1. monoclinic rubidium trimolybdate (C2/c), (201)-oriented surface: r²SCAN γ_surf 0.30 J/m²
2. monoclinic Ta7Cu6LuO22 (C2), (10-2)-oriented surface: r²SCAN γ_surf 1.08 J/m²
3. Ca12Al8Sb15As (Pm), (001) surface: r²SCAN (remark: may be polar) γ_surf 0.60 J/m²
4. cubic AgRhY2 (Fm-3m), (331)-oriented surface: GGA-PBEsol γ_surf 1.21 J/m²
5. orthorhombic V3TaB6 (Amm2), (115)-oriented surface: r²SCAN γ_surf 2.98 J/m²
6. tetragonal CuCo3Fe8 (P4/mmm), (100)-oriented surface: r²SCAN γ_surf 2.46 J/m²
7. trigonal BiGe2O6 (P-31m), (11-22)-oriented surface: r²SCAN+rVV10 γ_surf 1.01 J/m²
8. Sc2MoTc3 (P63/mmc), (10-12) surface: r²SCAN γ_surf 2.44 J/m²